Formula; Symmetry; Case; Functional; Remark; Hafnium-177 hyperfine interaction tensor eigenvalue closest to zero [MHz]; Intermediate-magnitude principal value of the ¹⁷⁷Hf hyperfine tensor [MHz]; Hafnium-177 hyperfine interaction tensor eigenvalue farthest from zero [MHz]
monoclinic HfO2; P21/c; pair made of hafnium-site scandium and oxygen-site nitrogen, charge -1, spin 1/2, on the O site with 4 Hf at a mean 2.20 Å, about C1 symmetry, nucleus: Hf with 6 O at 2.08 to 2.24 Å and 1 N at 2.19 Å, 2.19 Å from the atom with the most spin; HSE; "this charge is never the stable one; the isotropic part lacks core polarization"; -17.5; -18.1; -20.4